{"compound": "LaPd6Sn4", "space_group": "P-6m2", "method": "r2SCAN", "ΔH_f [eV per atom]": -0.67}
{"compound": "tetragonal NiCu2Zn", "space_group": "#123", "method": "PBEsol, quasi-harmonic to first order", "mean linear thermal expansivity at 300 K calculated with the PBEsol functional [ppm/K]": 13.7, "DFT-PBEsol average linear TEC in the range 300–1000 K [ppm/K]": 14.4, "PBEsol Grüneisen parameter γ at 300 K": 2.00, "PBEsol thermal pressure coefficient at 300 K [MPa/K]": 6.83}
{"compound": "spinel cobalt chromite", "method": "r2SCAN+U", "average linear thermal expansion coefficient at 300 K from r2SCAN+U in the full quasi-harmonic approximation [ppm/K]": 5.1, "percentage of the positive CTE contribution offset by negative-Grüneisen modes at 300 K (r2SCAN+U) [%]": 5, "measured": "linear thermal expansion coefficient 7.5 10⁻⁶/K (spinel, mean value)"}
{"compound": "monoclinic YCu2ScTe4", "space_group": "#10", "method": "PBE0", "ΔH_f [eV per atom]": -1.06}
{"compound": "cubic TlPr3O6", "space_group": "#206", "method": "HSE06", "remark": "4f levels left out", "calculated band gap [eV]": 2.34}
{"compound": "orthorhombic HfCoBi", "space_group": "#51", "method": "r2SCAN+rVV10", "average volume per atom [Å³ per atom]": 21.9}
{"compound": "InSbF6", "space_group": "R-3", "method": "r2SCAN+rVV10", "D_calc [g/cm3]": 4.75, "energy relative to the most stable decomposition products [meV per atom]": 255, "crystal binding energy relative to isolated atoms [eV per atom]": 3.73}
{"compound": "Ba2Ge3O8", "space_group": "C2/m", "method": "r2SCANh", "ΔH_f [eV per atom]": -2.25}
{"compound": "tetragonal ThMn2Ge2", "space_group": "#139", "method": "r2SCAN", "D_calc [g/cm3]": 8.58, "energy relative to the most stable decomposition products [meV per atom]": -126, "crystal binding energy relative to isolated atoms [eV per atom]": 4.63, "DOS at the Fermi level [per eV per atom]": 0.26}
{"compound": "orthorhombic perovskite scandium aluminate", "method": "an optimally tuned hybrid (PBE-based)", "excess of the minimum direct energy gap over E_g as predicted by the optimally tuned hybrid [eV]": 0.17, "tuned fraction of short-range exact exchange [%]": 30.3, "spread of the Wannier function used for tuning [Å²]": 0.99}
{"compound": "thortveitite-type indium germanate", "space_group": "#12", "method": "BSE on r2SCAN", "linear dichroism at the O 1s absorption edge [Mb]": 1.26, "E_CBM − E_peak for the first O K-edge XANES peak (BSE) [eV]": -1.5}
{"compound": "Zn3BeO4", "space_group": "I-42m", "method": "r2SCAN", "average volume per atom [Å³ per atom]": 10.3}